{"compound": "MgZnO2", "space_group": "Pmn21, no. 31", "system": "V(Zn)^× defect, 32-atom supercell under +2% (001) biaxial strain ({0001} of the parent hexagonal lattice), pure-element chemical potentials", "method": "SevenNet-0 (machine-learned potential)", "formation energy [eV]": 5.48}
{"compound": "MgZn5O6", "space_group": "P3m1, no. 156", "system": "P(O) defect (site 2 of 6), site fraction 1/18", "method": "DFT (LDA)", "total spin moment m_s of the cell [μ_B]": 1, "highest spin moment of any atom [μ_B]": 0.471}